SrCoO₆Br (P312, no. 149), uniaxial strain ∥ [0001]: -1% by r2SCAN meta-GGA -> static dielectric constant 10.0
La₂S₂Se (Immm, no. 71) by r2SCAN meta-GGA -> static dielectric constant 13.1